Simulation summary

Ca3Mg4 (I4/mmm), (101) surface, 11.1 Å film / PBEsol / E_vac − E_F: 3.3 eV
Ca5Ge3O11 (P-1), Ga_{Ge} defect (site 2 of 3), 1 in every 6 substituted / MACE-MPA-0 (machine-learned potential) / substitution energy: 1.6 eV
YSeF (yttrium fluoroselenide) (P4/nmm), (101) slab, thickness t = 10.1 Å / r²SCAN+D3(BJ)-ATM / surface energy γ: 1.0 J/m^2
BaLaPd2As2 (P-3m1), neutral Vac_{Pd} defect, 24-atom host supercell, chemical potentials taken from the elemental phases / AM05 (remark: doubtful: it includes the strain energy of another functional's geometry) / E_f: 1.2 eV